We ran r2SCAN+rVV10 on SrGa2Si (Cmcm) and found that its net spin moment is 0.00 μ_B/atom.
We ran r2SCAN+D4 on TiMoTe (P4/nmm) and found that its net spin moment is 0.00 μ_B/atom.
When Sn2TeSe (Pmn21) is calculated with r2SCAN+rVV10, the net spin moment is 0.00 μ_B/atom.
When Lu2RuZn (Amm2) is calculated with r2SCAN, the net spin moment is 0.00 μ_B/atom.